DFT results

Interstitial Ti in hexagonal La2O3 (space group P-3m1) was studied in HSE06, where its Ti–O nearest-neighbour bond length for charge +4 equals 1.78 Å, its Ti–O nearest-neighbour bond length for charge +2 equals 2.22 Å, its Ti–O nearest-neighbour bond length for charge +1 equals 2.29 Å and its Ti–O nearest-neighbour bond length for charge -2 equals 2.20 Å.
A Ti atom occupying a Zr lattice site (TiZr) in ordered Hf$_{0.5}$Zr$_{0.5}$O$_2$ (space group #2) (chemically ordered alloy) was studied in DD-RSH-CAM (remark: this charge state isn't settled), where its Ti–O nearest-neighbour bond length for charge -2 equals 2.15 Å and its Ti displacement from the ideal lattice site, charge state -2 equals 0.06 Å.
Within DD-RSH-CAM, a Ti atom occupying a Zr lattice site (TiZr) in monoclinic zirconium(IV) oxide (space group #14) (remark: this charge state isn't settled) is found to have a Ti–O nearest-neighbour bond length for charge -2 of 2.15 Å and a Ti displacement from the ideal lattice site, charge state -2 of 0.05 Å.
Within HSE06, an interstitial Ti atom (Ti$_\text{i}$) in disilicon dinitride oxide (space group #36) is found to have a Ti–O nearest-neighbour bond length for charge +3 of 2.06 Å, a Ti–O nearest-neighbour bond length for charge +2 of 2.17 Å, a Ti–O nearest-neighbour bond length for charge +1 of 2.24 Å, a Ti–N nearest-neighbour bond length for charge 0 of 2.19 Å, a Ti–N nearest-neighbour bond length for charge -1 of 2.27 Å and a Ti–O nearest-neighbour bond length for charge -2 of 1.78 Å.